DFT results

ZnMoTeO6 (space group P21212), Al on Zn's site, in the growth that favours it most by r2SCAN+rVV10 with HSE06 band edges (remark: further charges may be stable) => defect formation enthalpy with the Fermi energy at midgap 0.18 eV
orthorhombic Ag₅PS₄Cl₂ (space group Amm2) by r2SCAN => RMS atomic displacement (Ag, a axis, 298 K) 0.204 Å, square root of the b-axis mean-square displacement of Ag at 298 K 0.220 Å, root mean square atomic displacement (Ag, ∥ c, 298 K) 0.240 Å, RMS atomic displacement (P, a axis, 298 K) 0.112 Å, square root of the b-axis mean-square displacement of P at 298 K 0.111 Å, root mean square atomic displacement (P, ∥ c, 298 K) 0.116 Å
orthorhombic Sc₅Mn₂C₇ (space group Cmmm) by r2SCAN + spin-orbit coupling => orbital magnetic moment of manganese with spins along the b axis -0.003 μB, orbital moment μL of Mn for spins parallel to the c axis 0.002 μB
monoclinic Na₂TlMnO₄ (space group P2/m) by r2SCAN + spin-orbit coupling => magnetocrystalline anisotropy K 0.024 MJ/m³, magnetic anisotropy ΔE 0.014 meV per magnetic atom
monoclinic PtIrSe₄ (space group P2/m), 193Ir Mössbauer spectrum by r2SCAN+rVV10 => Ir Mössbauer ΔEQ 1.75 mm/s, EFG tensor eigenvalue Vzz for Ir 11.4 ×10²¹ V/m², EFG asymmetry (Ir) 0.02
Co₈₂Ta₁₈ metallic glass (at.%) by r2SCAN (remark: a learned potential made the glass; the density missed its lab check) => modulus of elasticity 147.931 GPa, mean coordination by solid-angle shells 12.550, mean bond length by solid-angle shells 2.589 Å
orthorhombic Fe₃Pt₂ (space group Fdd2) by r2SCAN => EFG tensor eigenvalue Vzz for Pt -6.94 ×10²¹ V/m², EFG asymmetry (Pt) 0.39
monoclinic La₄Pt₂In₅ (space group P2/m) by r2SCAN => EFG tensor eigenvalue Vzz for Pt 34.8 ×10²¹ V/m², EFG asymmetry (Pt) 0.35
51R-SiC, hole-type charge carriers by r2SCAN + spin-orbit coupling => Seebeck coefficient S at T = 900 K and doping concentration 1e+18 cm⁻³ 743 μV K⁻¹, Seebeck coefficient S at T = 900 K and doping concentration 1e+19 cm⁻³ 545 μV K⁻¹, Seebeck coefficient S at T = 900 K and doping concentration 1e+21 cm⁻³ 164 μV K⁻¹
tetragonal Li₂Mg₂IrAuIn₂ (space group P4̄m2) by r2SCAN => EFG tensor eigenvalue Vzz for Ir -0.53 ×10²¹ V/m², EFG asymmetry (Ir) 0.00
rhombohedral CaSb₂Te₄ (space group R3̄m), hole-type charge carriers by r2SCAN + spin-orbit coupling (remark: The undoped crystal's own electrons and holes change the coefficient by 10 μV/K or more up to 10¹⁸ per cm³ at 600 K and up to 10¹⁹ at 900 K, and the second set's often at heavier doping and lower temperature too. Those values, of which some even have their sign reversed, hang on the gap, and on giving electrons and holes the same relaxation time. r2SCAN usually makes a gap too narrow. HSE06 gives these bands a gap of 0.53 eV) => Seebeck coefficient S at T = 900 K and doping concentration 1e+18 cm⁻³ -25 μV K⁻¹
monoclinic ZnFe₂Cl₈ (space group C2/m) by r2SCAN + spin-orbit coupling => orbital magnetic moment of iron with spins along the b axis 0.032 μB, orbital magnetic moment of iron with spins along [−0.18 0 1] 0.031 μB
hexagonal TiAuGa (space group P6₃/mmc) by r2SCAN => AFM–PM transition temperature TN 148 K, maximum spin wave speed c_max 49 km s⁻¹, velocity of the slowest spin waves 21 km s⁻¹
LaIr4Si2 (space group P42/mnm) by r2SCAN => Ir quadrupolar coupling constant CQ (absolute value) 244 MHz, position of the highest-frequency peak in the iridium NQR spectrum 123 MHz, EFG asymmetry (Si) 0.11
orthorhombic Nb₂IrB₂ (space group Immm) by r2SCAN => Ir quadrupolar coupling constant CQ (absolute value) 193 MHz, position of the highest-frequency peak in the iridium NQR spectrum 97.8 MHz, EFG asymmetry (B) 0.32
rhombohedral La₂CoAu (space group R3̄m) by r2SCAN => EFG tensor eigenvalue Vzz for Au -0.33 ×10²¹ V/m², EFG asymmetry (Au) 0.00, Au quadrupolar coupling constant CQ (absolute value) 4.32 MHz, position of the highest-frequency peak in the gold NQR spectrum 2.16 MHz
oxammite ((NH₄)₂C₂O₄·H₂O) by r2SCAN+rVV10 => rms vibrational amplitude of carbon along a single axis at T = 298 K 0.124 Å, rms vibrational amplitude of hydrogen along a single axis at T = 298 K 0.183 Å, rms vibrational amplitude of oxygen along a single axis at T = 298 K 0.153 Å, rms vibrational amplitude of nitrogen along a single axis at T = 298 K 0.138 Å
monoclinic NiSO₄·H₂O (space group C2/c), at 300 K by r2SCAN+U => median mean free path of heat carriers 21 nm, median τ of heat-carrying phonons 7.3 ps
tetragonal AgLaOS(001)/thortveitite-type indium disilicate (110) by r2SCAN+rVV10 => interface dipole 0.18 eV
cubic Sc₄Ru₇Ge₆ (space group Im3̄m), neutral scandium vacancy defect, Sc-rich by r2SCAN (remark: ends as Ru on Sc's site, 5.0 Å from a vacancy of Ru) => energy of formation 4.23 eV
K3Ce3MgS8 (space group R-3m) by HSE06 => calculated E_gap 1.13 eV
rhombohedral KTlO₂ (space group R3̄m), potassium-site barium, in the growth that favours it most by r2SCAN with HSE06 band edges (remark: further charges may be stable) => formation energy in the 0 charge state with the Fermi level at the valence band maximum 0.41 eV
rhombohedral CaAu₂Al (space group R3̄m) by r2SCAN => Au quadrupolar coupling constant CQ (absolute value) 301 MHz, position of the highest-frequency peak in the gold NQR spectrum 150 MHz
tetragonal Hf₃TiO₈ (space group I4̄2m), hafnium-site niobium, site 4d at 0 0.5 0.25, in the growth that favours it most by r2SCAN with HSE06 band edges (remark: further charges may be stable) => formation energy in the +1 charge state with the Fermi level at the valence band maximum -3.49 eV, formation energy in the 0 charge state with the Fermi level at the valence band maximum 0.58 eV, formation energy in the -1 charge state with the Fermi level at the valence band maximum 5.05 eV